HLE17 gives Cu (-1.5% strain applied along the [001] axis) a N(E) within ~0.2 eV of E_F of 0.250 states/eV per atom and an avg. Fermi velocity v_F of 13.15 10⁵ m/s.

SCAN predicts that AlIn5N6 [P3m1] has a computed bandgap of 0.16 eV.